DFT results

RbLiB2Cl8 in R-3 | r²SCAN | m* of holes parallel to the (001) plane: 7.5 m0 | hole effective mass along [001]: 6.1 m0
LiTl2AsI6 in R3 | r2SCAN+rVV10 | size of the As NMR quadrupolar coupling CQ: 3.56 MHz | frequency of the uppermost As NQR line: 1.78 MHz
DyNiGa2 in Cmcm | r²SCAN (remark: metallic, and in good metals electrons carry most of the heat) | Pugh's ratio B/G: 1.86 | longitudinal elastic wave velocity (vl): 4.48 km s⁻¹ | S-wave velocity VS: 2.51 km s⁻¹ | mean acoustic wave velocity: 2.79 km s⁻¹ | Debye characteristic temperature: 323 K | lower limit of lattice thermal conductivity: 0.80 W/m·K
CaTiN2 in Pna21 | r²SCAN | first-order pressure coefficient of the electronic gap: 2.4 meV/GPa | theoretical dE_g/d ln V: -0.26 eV | theoretical derivative of the smallest direct gap with respect to ln V: 0.59 eV | modulus of hydrostatic compression: 110 GPa
Na2BaHfF8 in P2/m | HSE | theoretical Eg: 7.20 eV
ordered ZnSe0.875S0.125 in F-43m | r²SCAN | first-order pressure coefficient of the electronic gap: 62.4 meV/GPa | theoretical dE_g/d ln V: -4.16 eV | modulus of hydrostatic compression: 66.6 GPa
CaZnSnO4 in Imma | r²SCAN | dNN(Sn–O): 2.05 angstrom | dNN(Zn–O): 2.13 angstrom | dNN(Ca–O): 2.20 angstrom
Sc2CoPd in P4/mmm | r²SCAN | ρλ along the worst axis: 14.9 ×10⁻¹⁶ Ω m²
VFe6Sn in P4/mmm | r²SCAN | ratio of absorption cross-section to particle volume for a small sphere suspended in water at wavelengths of 400 to 700 nm: 12 μm²/μm³ | ratio of absorption cross-section to particle volume for a small sphere suspended in water at wavelengths of 700 to 1350 nm: 4.8 μm²/μm³
Nb2MoRh in P4/mmm | r²SCAN | ratio of absorption cross-section to particle volume for a small sphere suspended in water at wavelengths of 400 to 700 nm: 9.3 μm²/μm³ | ratio of absorption cross-section to particle volume for a small sphere suspended in water at wavelengths of 700 to 1350 nm: 2.9 μm²/μm³
(AsCl3)3(Cl2) in Cm | r²SCAN | r²SCAN energy gap without spin-orbit interaction: 2.81 eV
RbCl8 in C2/m | r2SCAN+rVV10 | Cl–Cl nearest-neighbor distance: 2.04 angstrom | dNN(Rb–Cl): 3.21 angstrom
BaPd2F6 in I4/mmm | r²SCAN | cell volume per atom: 15.9 Å3/atom
Zr2MnZn in P4/mmm | r²SCAN | per-atom electron population of the occupied Zr(4d) states: 3.3 | Zr 4d-band center vs. EF (occupied states): -1.85 eV | per-atom electron population of the occupied Mn(3d) states: 5.6 | Mn 3d-band center vs. EF (occupied states): -2.62 eV | per-atom electron population of the occupied Zn(3d) states: 9.9 | Zn 3d-band center vs. EF (occupied states): -7.30 eV
Y2In in P63/mmc | r²SCAN | logarithmic volume derivative of the magnetic moment: 0.14 | modulus of hydrostatic compression: 56.3 GPa
CrNiRuRh in Pmmm | r²SCAN | enthalpy of formation: 0.01 eV per atom
Ag7In2Sn2 in C2/m | r²SCAN | plasma frequency ωp: 5.76 eV | rms band velocity at the Fermi level: 9.01 ×10⁵ m/s | bulk resistivity × electron mean free path: 14.1 ×10⁻¹⁶ Ω m² | lowest free-carrier plasma energy: 5.34 eV | plasma frequency along the direction where it is highest: 6.39 eV | product of resistivity and electron mean free path along the most favourable axis: 11.9 ×10⁻¹⁶ Ω m²
Tl3ZnMn2F9 in P-3m1 | r2SCAN+U | m* of holes parallel to the (001) plane: 15 m0
CuPt2RhO6 in Cmmm | r²SCAN | dNN(Rh–O): 1.93 angstrom | dNN(Pt–O): 2.00 angstrom | dNN(Cu–O): 2.12 angstrom
KCuPdF6 in P2 | r2SCAN shifted to the HSE06 gap | refractive index along the c axis at 589 nm: 1.54 | RI at 589 nm (along a): 1.75 | index of refraction for b-polarized light (589 nm): 1.90
Ba2Cd(OH)6 in P21/c | r²SCAN | E_above_hull: 0.0 meV atom⁻¹ | cohesion energy: 4.11 eV per atom | mass density: 4.75 g/cm^3
hexagonal Mn5Si3 in P63/mcm | r²SCAN (remark: metallic, and in good metals electrons carry most of the heat) | Pugh's ratio B/G: 1.67 | longitudinal elastic wave velocity (vl): 6.69 km s⁻¹ | S-wave velocity VS: 3.86 km s⁻¹ | mean acoustic wave velocity: 4.28 km s⁻¹ | Debye characteristic temperature: 547 K | lower limit of lattice thermal conductivity: 1.5 W/m·K
LaYPt2Ga2 in P-3m1 | r²SCAN | interband part of Im ε(ω) at a photon energy of 3 eV: 11 | interband part of Im ε(ω) at a photon energy of 5 eV: 7.5
PdSb2 (palladium diantimonide) in Pnnm | r²SCAN | ratio of absorption cross-section to particle volume for a small sphere suspended in water at wavelengths of 400 to 700 nm: 11 μm²/μm³ | ratio of absorption cross-section to particle volume for a small sphere suspended in water at wavelengths of 700 to 1350 nm: 4.1 μm²/μm³
K2CeSi6O15 in C2/c | r2SCAN shifted to the HSE06 gap | optical absorption edge at 1 μm⁻¹ (direct transitions only): 4.53 eV | theoretical excess of the optical onset over the energy gap: 0.20 eV | optical absorption edge at 10 μm⁻¹ (direct transitions only): 4.61 eV | direct absorption coefficient at 589 nm: 0.00 per μm | ideal PCE at 0.5 μm absorber thickness (direct transitions only): 0.0 %
Sr2YAu4Ga3 in P-4m2 | r²SCAN | R(450 nm): 61 % | R(550 nm): 63 % | R(633 nm): 63 % | R(650 nm): 64 %
PuNi in Cmcm | r²SCAN | enthalpy of formation: -0.20 eV per atom
Sc3Fe7B2 in R-3m | r²SCAN | unscreened Drude plasma energy: 2.80 eV | minimum principal-axis bare plasma energy ħω_p,min: 2.32 eV | lowest plasmon energy: 9.56 eV | localised surface plasmon Q factor (−ε1/ε2) for 633 nm light: 0.17 | percentage of solar radiation absorbed by an opaque slab: 41 % | light transmittance τv of a 10 nm layer: 24 %
La2Rh2Ir3B4 in Fmmm | r²SCAN | color coordinate L*: 75 | CIELAB a*: 3 | yellowness (b*): 7 | chroma (C*ab): 8
C5H13NO in P21/c | HSE | theoretical Eg: 6.56 eV
BiBrCl4 in C2/c | r2SCAN+rVV10 | mean net atomic charge of Bi from Bader analysis: 1.76 e | mean net atomic charge of Br from Bader analysis: 0.14 e | mean net atomic charge of Cl from Bader analysis: -0.48 e
KMgPu2Cl8 in P2/m | r2SCAN+rVV10 | magnitude of ms(Pu) with SOC: 4.94 μB | net μ_spin (SOC): 10.72 μB per formula unit